{"compound": "gaseous Ga(OH)(Me-amd)2⁺", "system": "doublet, cation of: bis(N,N'-dimethylacetamidinato)(hydroxo)gallium", "method": "ωB97X-D3(BJ)", "ZPE correction [eV]": 7.533}
{"compound": "gaseous Se(NH2)(NHtBu)⁻", "system": "doublet, anion of: amido(tert-butylamido)selenium", "method": "ωB97X-D3(BJ)", "remark": "the ion is at best metastable", "ZPE correction [eV]": 4.398}
{"compound": "gaseous P(iPr)3", "system": "name: triisopropylphosphine", "method": "ωB97X-D3(BJ)", "ZPE correction [eV]": 7.797}
{"compound": "gaseous MgCp(OtBu)⁻", "system": "doublet, anion of: (tert-butoxo)(cyclopentadienyl)magnesium", "method": "ωB97X-D3(BJ)", "remark": "the ion is at best metastable", "ZPE correction [eV]": 5.661}
{"compound": "gaseous V(NCO)4⁺", "system": "singlet, cation of: tetrakis(isocyanato)vanadium", "method": "ωB97X-D3(BJ)", "ZPE correction [eV]": 1.496}
{"compound": "gaseous Pt(CO)2(NMe3)⁺", "system": "doublet, cation of: dicarbonyl(trimethylamine)platinum", "method": "ωB97X-D3(BJ)", "ZPE correction [eV]": 3.810}
{"compound": "gaseous NbCl4(NEtMe)⁺", "system": "doublet, cation of: tetrachloro(ethylmethylamido)niobium", "method": "ωB97X-D3(BJ)", "remark": "the ion is at best metastable", "ZPE correction [eV]": 3.152}
{"compound": "gaseous Mg(SiMe3)Cl⁺", "system": "doublet, cation of: chloro(trimethylsilyl)magnesium", "method": "ωB97X-D3(BJ)", "ZPE correction [eV]": 3.056}
{"compound": "gaseous GaCl2(hfac)⁻", "system": "doublet, anion of: dichloro(hexafluoroacetylacetonato)gallium", "method": "ωB97X-D3(BJ)", "ZPE correction [eV]": 1.862}
{"compound": "gaseous SeCl(NiPr2)⁺", "system": "doublet, cation of: chloro(diisopropylamido)selenium", "method": "ωB97X-D3(BJ)", "remark": "the ion is at best metastable", "ZPE correction [eV]": 5.394}
{"compound": "gaseous BCl2(hmds)⁻", "system": "doublet, anion of: (bis(trimethylsilyl)amino)dichloroborane", "method": "ωB97X-D3(BJ)", "remark": "the ion is at best metastable", "ZPE correction [eV]": 6.400}
{"compound": "gaseous Zr(SiH3)(NMe2)3⁺", "system": "doublet, cation of: tris(dimethylamido)(silyl)zirconium", "method": "ωB97X-D3(BJ)", "ZPE correction [eV]": 7.432}